First-principles data

With vdW-DF2, we obtain for a (001) film of MgZnO2 (about 9 Å thick ({100} on the underlying cubic axes), with Cu for the outermost Zn) an electronic DOS in a window of about ±0.2 eV centered on the Fermi energy of 0.245 states/eV per atom.
Calculations on an isolated sheet of MoSTe in P6<sub>3</sub>mc, No. 186 (4 monolayers) with LDA yield a calculated energy gap of 0.00 eV.
With GGA-PBEsol, we obtain for a (001) slab of CoFe<sub>4</sub> in C2/c, No. 15 (film thickness 6.6 Å) (remark: doubtful) a mean distance to the closest neighbouring atom of 2.287 Å, a slab thickness d between the centres of the outermost atoms of 5.826 Å and a shortest interatomic distance d<sub>min</sub> of 2.233 Å.
Calculations on Si substituting for Ge (site 1 of 2) in SnGe3Se8 in P-4 (1 in 6) with PET-OMat-S (machine-learned potential) yield a substitutional energy of -0.54 eV.
With rigid-ion Morse (force field), we obtain for GeO<sub>8</sub>SnZr<sub>2</sub> in P2/m, No. 10 a bulk modulus B of 254 GPa.
Calculations on neutral interstitial Li in alpha-gallium oxide in R-3c, No. 167 (supercell size: 40 atoms, chemical potential limit: Ga-rich) with GGA-PBEsol (remark: doubtful: it includes the strain energy of another functional's geometry) yield an E<sub>f</sub> of 1.30 eV.
Calculations on the (11-20) surface of ScVC2 in R-3m (4.6 Å film) with RPBE yield an electronic DOS in a window of about ±0.2 eV centered on the Fermi energy of 0.576 states/eV per atom.
Calculations on a (11-20) slab of CGeSi<sub>2</sub> in P3m1, No. 156 (film thickness 8.7 Å) with PW91 yield a calculated energy gap of 0.00 eV.
Calculations on a (11-20) slab of Cd<sub>5</sub>SeTe<sub>4</sub> in R3m, No. 160 (film thickness 9.2 Å) with GGA-PBEsol (remark: doubtful: it includes the strain energy of another functional's geometry) yield an E<sub>surf</sub> of 0.25 J/m^2.
Calculations on Mo<sub>2</sub>S<sub>8</sub>VW in Cm, No. 8 with r²SCAN (remark: doubtful: it includes the strain energy of another functional's geometry) yield a formation enthalpy of -0.97 eV per atom.
With GGA-PBEsol, we obtain for neutral interstitial Cu in hessite (silver telluride) (24-site supercell) an electronic DOS in a window of about ±0.4 eV centered on the Fermi energy of 0.138 states/eV per atom.
Calculations on a (110) slab of Heusler AlMn<sub>2</sub>V (film thickness 6.2 Å) with r2SCAN+rVV10 (remark: doubtful) yield an electronic DOS in a window of about ±0.2 eV centered on the Fermi energy of 0.577 states/eV per atom, a spin polarization near the Fermi level of -29.33 % and a maximum local spin moment of 3.318 μ_B.
With GGA-PBEsol, we obtain for a neutral Al vacancy (site 5 of 5) in WMoAl10 in P312 (36-atom cell, from the pure elements) an E<sub>f</sub> of 2.17 eV.
With r²SCAN, we obtain for a neutral Ga vacancy in GaAl3O6 in R3 (40-atom cell) a total magnetic moment per cell of 2.999 μ_B and a maximum local spin moment of 0.561 μ_B.
Calculations on the (11-20) surface of SnSi3 in P3m1 (4.0 Å film, hydrogen-capped) with GGA-PBE yield a valence band maximum below the vacuum level of 5.44 eV.
Calculations on a (11-20) slab of B<sub>2</sub>NP in R3m, No. 160 (film thickness 8.7 Å) with HSE yield a calculated energy gap of 1.09 eV.
Calculations on Ag3Cu3Sn2 in Pm with MACE-MPA-0 (machine-learned potential) yield a bulk modulus B of 72 GPa.
With r²SCAN, we obtain for a neutral Mg-site vacancy (site 1 of 2) in Mg<sub>3</sub>O<sub>4</sub>Zn in Cmmm, No. 65 (32-atom supercell, elemental reference states) an E<sub>f</sub> of 7.88 eV.
With AM05, we obtain for a neutral Nb vacancy in Li2TaNbO6 in R3 (40-atom cell, from the pure elements) (remark: doubtful: it includes the strain energy of another functional's geometry) an E<sub>f</sub> of 16.58 eV.
With r²SCAN, we obtain for the (100) surface of HfNb3N4 in Imm2 (6.0 Å film) (remark: doubtful: it includes the strain energy of another functional's geometry) an E<sub>surf</sub> of 2.60 J/m^2.
Calculations on a (100) slab of Au<sub>2</sub>Ti in I4/mmm, No. 139 (film thickness 8.5 Å) with MACE-MPA-0 (machine-learned potential) yield an E<sub>surf</sub> of 1.55 J/m^2.
With GGA-PBEsol, we obtain for GeSnTe<sub>2</sub> in Pm, No. 6 a mass density of 6.364 g cm⁻³, a mean distance to the closest neighbouring atom of 2.887 Å, an average nearest-neighbor distance around Ge (CN = 6) of 3.087 Å and an average nearest-neighbor distance around Sn (CN = 6) of 3.081 Å.
Calculations on a (110) slab of tantalum phosphide in I4<sub>1</sub>md, No. 109 (film thickness 4.7 Å) with GGA-PBEsol yield a mean distance to the closest neighbouring atom of 2.478 Å, a slab thickness d between the centres of the outermost atoms of 3.820 Å and a shortest interatomic distance d<sub>min</sub> of 2.445 Å.
With HSE, we obtain for a sheet of Si3H (with Cl for the outermost H) a valence band maximum below the vacuum level of 6.18 eV.
Calculations on a (10-10) slab of AlCZr<sub>2</sub> MAX phase in P6<sub>3</sub>/mmc, No. 194 (film thickness 8.5 Å) with r²SCAN yield an electronic DOS in a window of about ±0.2 eV centered on the Fermi energy of 0.560 states/eV per atom.
With GGA-PBEsol, we obtain for Al<sub>4</sub>Pt in I4/m, No. 87 a formation enthalpy of -0.38 eV per atom.
Calculations on a neutral Sc-site vacancy in InN<sub>3</sub>ScY in P3m1, No. 156 (24-atom supercell, elemental reference states) with GGA-PBEsol yield an E<sub>f</sub> of 9.43 eV.
Calculations on a (100) slab of GeSi<sub>2</sub> in C2/m, No. 12 (17.5 Å film with H-terminated surfaces) with GGA-PBEsol yield a valence band maximum below the vacuum level of 4.48 eV.
With GGA-PBEsol, we obtain for CaMg<sub>2</sub>O<sub>6</sub>W in P2<sub>1</sub>/c, No. 14 an electron effective mass m* of 0.96 m0.
Calculations on a (100) slab of AuRbS in Cmcm, No. 63 (film thickness 13.2 Å) with PW91 yield an electron affinity of 2.39 eV.
With PBE+D3(BJ), we obtain for Hf2ZrTiS8 in C2/m an a-axis lattice constant of 12.96 Å, a b of 3.555 Å, a cell length c of 12.30 Å, a mass density of 5.012 g cm⁻³, a mean distance to the closest neighbouring atom of 2.491 Å and a β angle of the conventional unit cell of 118.4 °.
With GGA-PBEsol, we obtain for a W-on-Ti substitution in Si<sub>3</sub>Ti<sub>2</sub>Zr<sub>3</sub> in P6<sub>3</sub>/mcm, No. 193 (sublattice concentration 1/8) a substitutional energy of 0.63 eV.